Computed values

compound	space group	method	density of states at the Fermi energy [per eV per atom]
B4HfV	P6/mmm, hexagonal	DFT-r2SCAN	0.30
CaGa2Sc	P4/mmm, tetragonal	DFT-r2SCAN	0.48
GaIn2Ir2	Immm, orthorhombic	DFT-r2SCAN	0.35
CrCuSe4Ti	Imma, orthorhombic	DFT-r2SCAN	0.071
Sb3Zr5	Pnma, orthorhombic	DFT-r2SCAN	0.58
Hf4Mn3Rh	P2/m, monoclinic	DFT-r2SCAN	0.76
C2MgSbSc4	P-6m2, hexagonal	DFT-r2SCAN	0.32
CoMoNi2	Cmcm, orthorhombic	DFT-r2SCAN	0.74